Simulation summary

r2SCAN+rVV10 gives WCl₅ on the clean TiN(111) surface, Ti-terminated (coverage 1.08 per nm², intact) (remark: the program warned about an electronic state; may include a change of the slab's magnetic state; the slab's magnetism is unchecked; the slab's magnetism is probably much exaggerated; at best metastable, as a reacted form is lower in r2SCAN+rVV10) a shortest W(adsorbate)-Ti(surface) bond length of 2.53 angstrom, a shortest Cl(adsorbate)-Ti(surface) bond length of 2.45 angstrom and a largest Δd(W-Cl) on adsorption of 0.265 angstrom.